We ran r2SCAN+rVV10 on one triplet O2 molecule in densified a-SiO2 (at one cell's bottleneck, in a ring of 10 Si and 10 O atoms, centred 1.98 Å from the nearest atom of the undisturbed glass, closest contact O to O 2.37 Å, at the transition state) (remark: the glass is a bond-switching model; the search can miss sites where the gas takes an electron or reacts) and found that its harmonic wavenumber of the guest with the glass held still (highest mode) is 1590 cm-1, its harmonic wavenumber of the guest with the glass held still (2nd highest mode) is 340 cm-1, its harmonic wavenumber of the guest with the glass held still (3rd highest mode) is 320 cm-1, its harmonic wavenumber of the guest with the glass held still (4th highest mode) is 190 cm-1 and its harmonic wavenumber of the guest with the glass held still (5th highest mode) is 150 cm-1.
We ran r2SCAN+rVV10 on one CH4 molecule in p-OSG (SiCOH) with 2 CH3 per 3 Si (cell composition Si27C18O45H54) (at one cell's bottleneck, centred 2.71 Å from the nearest atom of the undisturbed glass, closest contact H to H 2.41 Å, at the transition state) (remark: the glass is a bond-switching model; the gas only turns or shifts at the saddle; one of the path's saddles is unconfirmed, so the barrier may be too low; a lower path may be missing) and found that its harmonic wavenumber of the guest with the glass held still (highest mode) is 3150 cm-1, its harmonic wavenumber of the guest with the glass held still (2nd highest mode) is 3140 cm-1, its harmonic wavenumber of the guest with the glass held still (3rd highest mode) is 3130 cm-1, its harmonic wavenumber of the guest with the glass held still (4th highest mode) is 3020 cm-1, its harmonic wavenumber of the guest with the glass held still (5th highest mode) is 1550 cm-1 and its harmonic wavenumber of the guest with the glass held still (6th highest mode) is 1550 cm-1.
When one CH4 molecule in amorphous SiOCN with 11 at.% H (Si40O40N18C10H14 model) (at one cell's bottleneck, in a ring of 7 Si, 2 N and 5 O atoms, centred 1.83 Å from the nearest atom of the undisturbed glass, closest contact H to O 1.96 Å, at the transition state) is calculated with r2SCAN+rVV10 (remark: the glass is a bond-switching model), the harmonic wavenumber of the guest with the glass held still (7th highest mode) is 1390 cm-1, the harmonic wavenumber of the guest with the glass held still (8th highest mode) is 1360 cm-1, the harmonic wavenumber of the guest with the glass held still (9th highest mode) is 1340 cm-1, the harmonic wavenumber of the guest with the glass held still (10th highest mode) is 680 cm-1, the harmonic wavenumber of the guest with the glass held still (11th highest mode) is 610 cm-1 and the harmonic wavenumber of the guest with the glass held still (12th highest mode) is 440 cm-1.